{"formula": "phosphorus pentasulfide (P₄S₁₀)", "sg": "P1̄", "xc": "r2SCAN+rVV10", "formation energy from the elements [eV per atom]": -0.2, "measured": "formation enthalpy = -364 kJ/mol (298 K)"}
{"formula": "ScInSn", "sg": "Cmcm", "xc": "r²SCAN", "formation energy from the elements [eV per atom]": -0.5}
{"formula": "barium bismuth neptunium oxide BaBiNpO₂", "sg": "P1", "xc": "r2SCAN+rVV10", "formation energy from the elements [eV per atom]": -2.5}
{"formula": "intermetallic Au₄Sn", "sg": "C2/m", "xc": "r²SCAN", "formation energy from the elements [eV per atom]": 0.0}
{"formula": "C15H18N2O2S", "sg": "P-1", "xc": "r2SCAN+rVV10", "formation energy from the elements [eV per atom]": -0.2}
{"formula": "intermetallic MnCo₂Ni₉", "sg": "P4/mmm", "xc": "r²SCAN", "formation energy from the elements [eV per atom]": -0.1}
{"formula": "intermetallic SrYGa₃", "sg": "Cmcm", "xc": "r²SCAN", "formation energy from the elements [eV per atom]": -0.6}
{"formula": "ScPd2Bi", "sg": "Fm-3m", "xc": "r²SCAN", "formation energy from the elements [eV per atom]": -0.7}
{"formula": "potassium mercury manganese chloride KHgMn₂Cl₈", "sg": "P1̄", "xc": "r2SCAN+U+rVV10", "formation energy from the elements [eV per atom]": -1.3}
{"formula": "intermetallic LaNiGa₂", "sg": "Cmcm", "xc": "r²SCAN", "formation energy from the elements [eV per atom]": -0.6}
{"formula": "C₆H₇ClINO₄", "sg": "P1̄", "xc": "r2SCAN+rVV10", "formation energy from the elements [eV per atom]": -0.1}
{"formula": "La4GaSeS2", "sg": "P2/m", "xc": "r2SCAN+rVV10", "formation energy from the elements [eV per atom]": -1.9}
{"formula": "lanthanum manganese aluminum oxide La₂MnAlO₆", "sg": "P4/mmm", "xc": "r2SCAN+U", "formation energy from the elements [eV per atom]": -3.3}
{"formula": "CaNiO(AsO4)", "sg": "P212121", "xc": "r2SCAN+U", "formation energy from the elements [eV per atom]": -1.9}
{"formula": "nickel palladium fluoride NiPdF₆", "sg": "Fm3̄m", "xc": "r2SCAN+U", "formation energy from the elements [eV per atom]": -1.7}
{"formula": "lutetium cobalt hydride LuCoH₃", "sg": "Cmcm", "xc": "r²SCAN", "formation energy from the elements [eV per atom]": -0.5}